Calculated properties

With r²SCAN+rVV10, we obtain for the band of the bend of OH bonded to Hf (mixed with the bend of OH bonded to Hf and Si; one mode per cell) at the reacting site after the step Hf-O-H* + Zr(NMe2)4 → Hf-O-Zr(NMe2)3* + HNMe2 (earlier: HfCl4 binds at O-H and loses Cl as HCl, then H2O replaces the grafted group's Cl with OH, releasing HCl (three times)) on (101)-oriented alpha-cristobalite SiO2 with 4.9 Q3 Si-OH surface sites per nm² (cell area 1.6 nm²) (remark: not checked against measurements; the product may have lower forms; less sure, as it couples to atoms that were held) an infrared band strength per cell for out-of-plane polarisation of 3.2 km/mol.